Computed values

Calculations on the (001) surface of AuZn (P2₁3) (10.0 Å thick layer) with r²SCAN yield a theoretical band gap of 0.00 eV. In experiments on bulk AuZn (CsCl type, Pm-3m), the band gap is 0 eV (a metal, no gap).

Calculations on the (010) surface of Ag₅BiPd₆ (Cmmm) (6.2 Å thick layer) with HSE yield a theoretical band gap of 0.00 eV.

With HISS, we obtain for the (100) surface of NbRh₂Zn (I4/mmm) (6.1 Å thick layer) a theoretical band gap of 0.00 eV.

With TASK, we obtain for the (110) surface of TiRuIrAl (F-43m) (10.7 Å film) a theoretical band gap of 0.00 eV.

Calculations on PtRuTa₂ (I4/mmm) with HSE yield a theoretical band gap of 0.00 eV.

With HSE, we obtain for the (010) surface of Cd₄HgSeTe₄ (Cm) (4.5 Å thick layer) a theoretical band gap of 2.53 eV.

Calculations on MgPd₄Pt₄ (I4/mmm) with DFT-LDA yield a theoretical band gap of 0.00 eV.

With HSE, we obtain for BeCdS₂Te₂Zn₂ (Pm) a theoretical band gap of 1.63 eV.

Calculations on Hf₃Ir₄Sn₄Zr (Pm) with r²SCAN yield a theoretical band gap of 0.00 eV.

Calculations on a (100)-oriented slab of Co₂NiW (thickness ≈ 9 Å, indexed as {110} in the underlying tetragonal cell, Pt substituted for the outermost Co) with HSE yield a theoretical band gap of 0.00 eV.

Calculations on CuScSeSrTe₂ (Cmcm) with GGA-PBEsol yield a theoretical band gap of 0.18 eV.

With MS0, we obtain for the (101̄0) surface of GeIrMg (P6̄2m) (22.8 Å thick layer) a theoretical band gap of 0.00 eV.

Calculations on a (110) film of MnAu2Zn (about 9 Å thick, with Ag for the outermost Au) with GGA-PBEsol yield a theoretical band gap of 0.00 eV.

Calculations on the (112̄0) surface of CdO₆TeTi (P312) (10.3 Å thick layer) with HSE yield a theoretical band gap of 3.70 eV.

With HSE, we obtain for the (110) surface of CuS₃ScSn (Cmc2₁) (3.6 Å thick layer) a theoretical band gap of 2.63 eV.

Calculations on Al₂Ga₂RuSc₃Zn (Amm2) with HSE yield a theoretical band gap of 0.00 eV.

With HSE, we obtain for Al₃Ni₅ (Cmmm) a theoretical band gap of 0.00 eV.

Calculations on CGe₆Si (R3m) with HSE yield a theoretical band gap of 0.00 eV.

Calculations on the (001) surface of AgBaBiS₃ (P2₁/m) (8.8 Å thick layer) with HSE yield a theoretical band gap of 2.58 eV.

With rev-vdW-DF2, we obtain for the (001) surface of Ru₂W (I4₁/amd) (17.6 Å thick layer) a theoretical band gap of 0.00 eV.

With r2SCAN+rVV10, we obtain for the (110) surface of AgCu₅Ni₂ (Pmm2) (6.2 Å thick layer) a theoretical band gap of 0.00 eV.

With HISS, we obtain for AgFPbSe (P4/nmm) a theoretical band gap of 2.22 eV.

With evGW@r2SCAN, we obtain for Ga8Te5Se3 (Pm) a theoretical band gap of 1.49 eV.

Calculations on C₄Fe₄LuSc (F222) with HSE yield a theoretical band gap of 0.00 eV.